Calculated properties

Formula	Method	CBO (second layer − the first layer) [eV]	Theoretical energy gap of the first layer [eV]	Theoretical energy gap of the second layer [eV]
β-AlGa0.75In0.25O3/β-Ga1.25Al0.75O3 heterostructure, coherently strained to (2̄01)-oriented β-AlGa0.75In0.25O3	a dielectric-dependent hybrid + spin-orbit coupling	-0.062	5.769	5.784